Calculations on HgPb2Br6 (space group P-1, no. 2) with rev-vdW-DF2 yield an energy of formation of -0.74 eV/atom. With r²SCAN+rVV10, we obtain for LiGaGe2N4 (space group I-4) a net moment of 0.00 μB/atom. Calculations on cubic Heusler InPt2Lu with r²SCAN yield a width of the hyperbolic range of photon energy of 0.00 eV, a chroma C* of 38, a lightness L* of 87, a redness a* of -4, a yellowness b* of 37 and a least plasma energy over polarisations of 6.88 eV. With rev-vdW-DF2, we obtain for PdSe2Br6 (space group C2/m, no. 12) a volume of 32.7 Å³/atom. Calculations on HfBa2PoO6 (space group R-3, no. 148) with r²SCAN, averaged at 300 K yield a mean hole mass of 0.49 mₑ. Calculations on SnPb2Cl6 (space group Pnma, no. 62) (share: 21) with PBE0 with 21% exact exchange yield a band gap by PBE0 with 21% exact exchange of 4.67 eV. With r²SCAN, we obtain for Pt3Lu4Si (space group Pmn2_1, no. 31) a net moment of 0.00 μB/atom. Calculations on Tl2HgPt3 (space group P6/mmm, no. 191) with GGA-PBEsol yield a phonon-limited resistivity at 300 K of 15.7 μΩ cm. Calculations on TaYC2 (space group R-3m, no. 166) with r²SCAN yield a phonon-limited resistivity at 300 K of 36.9 μΩ cm. Calculations on BaSiSe3 (space group Cmc2_1, no. 36) with HSE yield a calculated least direct gap of 2.65 eV. Calculations on InSe (space group I4/mcm, no. 140) with HSE yield a calculated least direct gap of 0.40 eV. Experiment gives InSe (rhombohedral, R3m) a smallest direct gap of 1.35 eV. Calculations on AgSbTe2 (space group P3m1, no. 156) with HSE yield an energy of formation of -0.13 eV/atom. In the lab, AgSbTe2 (Fm-3m) shows a formation enthalpy of -44.5 kJ/mol (298 K, EMF). With r²SCAN+rVV10, we obtain for MoO2F2 (space group Cmcm, no. 63) a net moment of 0.00 μB/atom. Calculations on Pd2LuLi (space group Fm-3m, no. 225) with a learned potential, quasi-harmonic to first order, on a structure that the potential relaxed and DFT didn't yield a mean linear thermal expansion at 300 K by a learned potential of 13.9 10⁻⁶/K, a mean linear thermal expansion from 300 to 1000 K by a learned potential of 14.5 10⁻⁶/K, a mean Grüneisen parameter at 300 K by a learned potential of 1.67, a thermal pressure coefficient at 300 K by a learned potential of 3.81 MPa/K, a thermal expansion along a at 300 K by a learned potential of 13.9 10⁻⁶/K and a thermal expansion along b at 300 K by a learned potential of 13.9 10⁻⁶/K. With r²SCAN, we obtain for TcReTa2 (space group Fm-3m, no. 225) a phonon-limited resistivity at 300 K along the best direction in r2SCAN of 4.30 μΩ cm, a ratio of the highest to the lowest resistivity by direction in r2SCAN of 1, a phonon-limited resistivity at 77 K by Ziman's formula in r2SCAN of 0.55 μΩ cm, a rise of the phonon-limited resistivity with temperature at 300 K in r2SCAN of 0.37 % per K, a Drude lifetime of the electrons at 300 K of 45.1 fs and a plasma energy in r2SCAN of 5.02 eV. Calculations on PtTl2As2S6 (space group P-3, no. 147) with rev-vdW-DF2 yield an energy of formation of -0.31 eV/atom. With r²SCAN+rVV10, from the optical spectrum, we obtain for Ta3Na2O6 (space group P-62m, no. 189) a plasma energy of the free electrons of 2.32 eV. Calculations on Ru2MoB5 (space group P-6m2, no. 187) with DFT-LDA yield a depth of absorption at 30.4 nm by TDDFT of 16.5 nm, a depth of absorption at 58.4 nm by TDDFT of 5.6 nm, a reflectance at 30.4 nm by TDDFT of 1.4 % and a reflectance at 58.4 nm by TDDFT of 39.4 %. Calculations on Ga3Sr (space group I4_1/amd, no. 141) with r²SCAN+rVV10 yield a spin polarisation of the current, negative for the minority spin of 0.0 %, a root-mean-square Fermi velocity of 6.45 10⁵ m/s, a lowest plasma frequency of any direction of 1.36 eV, a resistivity times mean free path of 25.3 10⁻¹⁶ Ω m², a resistivity times mean free path, along the best axis of 18.0 10⁻¹⁶ Ω m² and a resistivity times mean free path, along the worst axis of 137.9 10⁻¹⁶ Ω m². Calculations on ScHfTcPt (space group F-43m) with r²SCAN yield a phonon-limited resistivity at 300 K along the best direction in r2SCAN of 9.01 μΩ cm, a ratio of the highest to the lowest resistivity by direction in r2SCAN of 1, a phonon-limited resistivity at 77 K by Ziman's formula in r2SCAN of 1.39 μΩ cm, a rise of the phonon-limited resistivity with temperature at 300 K in r2SCAN of 0.364 % per K, a Drude lifetime of the electrons at 300 K in r2SCAN of 51.8 fs and a plasma energy in r2SCAN of 3.24 eV. With r²SCAN+rVV10, we obtain for HfTl4Se4 (space group P-43m, no. 215) a calculated band gap of 1.21 eV. Calculations on L10 HgPt with r²SCAN yield an energy of formation of -0.01 eV/atom. With r²SCAN+rVV10, we obtain for Sn3(PO4)2 (space group P21/c) a net moment of 0.00 μB/atom. Calculations on TlIO3 (space group R3m, no. 160) with r²SCAN, of the electrons alone, at long wavelengths yield a birefringence of 0.162 and a refractive index of 2.130. When TlIO3 (phase not stated) is measured, the refractive index is 1.96 (at 1064 nm, in the basal plane, 298 K). Calculations on Mo2B7 (space group P-3m1, no. 164) with time-dependent r²SCAN yield a main peak of electron energy loss by TDDFT of 25.7 eV. Calculations on SnPtIr5Ta (space group P4/mmm, no. 123) with r²SCAN yield a calculated band gap of 0.00 eV. With r²SCAN, we obtain for Ba2Rh2Si2Bi (space group I4/mmm, no. 139) a net moment of 0.00 μB/atom. With r²SCAN, we obtain for Rh2Ru4Ta3B6 (space group P1, no. 1) a density of 11.98 g/cm³, a cohesive energy of 7.05 eV/atom and a states at Fermi level of 0.492 per eV per atom. Calculations on Bi2Cd2LiRb (space group P-3m1, no. 164) (temperature: 300, doping: 20) with a constant relaxation time in r²SCAN with spin-orbit coupling yield a Seebeck coefficient with 10²⁰ electrons per cm³ at 300 K from the bands alone of -45 μV/K and a Seebeck coefficient with 10²⁰ holes per cm³ at 300 K from the bands alone of 150 μV/K. With r²SCAN, we obtain for In2TeSe2 (space group P3m1, no. 156) a mean electron mass of 0.14 m_e. Calculations on VLi3S4 (space group P-43m, no. 215) with r²SCAN, for one domain at 0 K yield a size of the longitudinal piezoelectric coefficient d along c of 0.0 pC/N. With HSE, we obtain for zinc-blende MgS a calculated band gap of 4.57 eV.